Simulation summary

| crystal | space group | case | method | remark | work function [eV] |
|---|---|---|---|---|---|
| AuAg3(001) | #63 | d_slab = 7.1 Å | r2SCAN meta-GGA | doubtful: the k-mesh, or the interpolation on it, may be too coarse | 4.79 |
| Ti4Nb3(110) | #139 | d_slab = 6.9 Å | GGA-PBEsol | - | 4.64 |
| MoNi2(001) | #63 | d_slab = 8.3 Å | MS1 | - | 4.94 |
| Pt2Ni5 | C2/m | (100) surface, 4.0 Å film | r2SCAN meta-GGA | - | 4.79 |
| Hf2Ni3CuAl2 | P3m1 | (11-20) surface, 10.2 Å film | GGA-PBEsol | - | 4.49 |
| TaNiB(001) | #63 | d_slab = 4.6 Å | WC | doubtful | 4.62 |
| IrB(11-20) | #187 | d_slab = 10.6 Å | GGA-PBEsol | - | 5.43 |
| Zr5RuCo4(101) | #123 | d_slab = 9.3 Å | HSE06 hybrid DFT | - | 3.91 |